Computed values

## a-SiO2 (4.1 Si-CH3/nm²), surface C atom (bonded to 3 H, and to F of the adsorbate; 2.6 Å below the adsorbate-free surface's top heavy atom) beside reacted F2 (split into F (on Si) and CH3F (with CH3 from the slab, with no bond to the surface)), coverage 0.69 per nm²
r2SCAN ΔSCF on r2SCAN+rVV10 geometries results
remark: its lab check passed, but had no case like this; one small patch, and a learned potential made the glass; other products may be lower
core-level C 1s binding energy (from the vacuum level of the adsorbate-free surface, calibrated to one measured line): 291.53 eV

## amorphous InGaZnO4 (cooled at 270 K/ps), O atom (bonded to 1 In, 1 Ga and 1 Zn; 2.58 Å from the defect) at interstitial H (charge -1; as H on metal; nearest metals Zn at 1.6 Å, In at 1.8 Å, Zn at 3.0 Å, Ga at 3.2 Å and In at 3.3 Å)
HSE06 on r2SCAN geometries results
remark: such values missed their lab check; a learned potential made the glass; usually not the lowest form at this charge; includes a lasting rearrangement of the glass
quadrupole coupling C_Q of ¹⁷O: 5.64 MHz